DFT results

| formula | symmetry | case | method | remark | surface energy [J/m2] |
|---|---|---|---|---|---|
| PdNiSi2 | P21/m, no. 11 | (001) face, 5.8 Å film | DFT-PBE | doubtful: it includes the strain energy of another functional's geometry | 1.66 |